First-principles data

TiN (100), bare, reaction [C2F3O2]* + Mo(CO)6 → [C2F3O2]Mo(CO)5* + CO at a full inhibitor layer of CF3COOH (bound by CF3COOH → C2O2F3* + ½ H2; 5.6 per nm²), less one molecule per cell,, 1.78 nm² supercell / rev-vdW-DF2//r2SCAN+rVV10 (remark: not checked against measurements; from a constrained structure, not a true saddle) / transition-state energy relative to the separated reactants 4.69 eV / activation energy from the adsorbed state 5.23 eV
a-SiO$_2$ slab with 4.1 surface OH per nm², reaction O-H* + Y(MeCp)3 → O-Y(MeCp)2* + MeCpH (Y(MeCp)3 = tris(methylcyclopentadienyl)yttrium) at a full inhibitor layer of (dimethylamino)trimethylsilane (bound by SiMe3(NMe2) + H* → SiC3H9* + C2H7N; 2.8 per nm²), less one molecule per cell,, 1.45 nm² supercell / ωB97M-V//r2SCAN+rVV10 (remark: not checked against measurements; one patch of a glass that a learned potential made; the slab has a lower form) / transition-state energy relative to the separated reactants -0.15 eV / activation energy from the adsorbed state 0.93 eV / shift of the transition-state energy by the inhibitor, inhibited less uninhibited surface, each at its best site 0.58 eV / energy change of reaction from isolated reactants to adsorbed products -0.96 eV / ΔE$_{rxn}$ (separated reactants → separated products) -0.72 eV
clean W(110), reaction [C5H4N]* + Mo(cht)(CO)3 → [C5H4N]Mo(cht)(CO)2* + CO (Mo(cht)(CO)3 = tricarbonyl(cycloheptatriene)molybdenum) at a full inhibitor layer of pyridine (bound by pyridine → C5H4N* + ½ H2; 4.7 per nm²), 1.48 nm² supercell / rev-vdW-DF2//r2SCAN+rVV10 (remark: not checked against measurements; a higher saddle may lie on the way; a spectator ligand has slipped on or left its metal; an unconfirmed saddle) / transition-state energy relative to the separated reactants 2.40 eV / activation energy from the adsorbed state 2.94 eV
a-HfO$_2$ slab with 6.7 surface OH per nm², reaction O-H* + ZrCl4 → O-ZrCl3* + HCl at a full inhibitor layer of butanethiol (bound by BuSH + OH* → C4H9S* + H2O; 3.3 per nm²), 1.19 nm² supercell / rev-vdW-DF2//r2SCAN+rVV10 (remark: not checked against measurements; from a constrained structure, not a true saddle; one patch of a glass that a learned potential made) / transition-state energy relative to the separated reactants -0.57 eV / activation energy from the adsorbed state 0.74 eV / shift of the transition-state energy by the inhibitor, inhibited less uninhibited surface, each at its best site 0.75 eV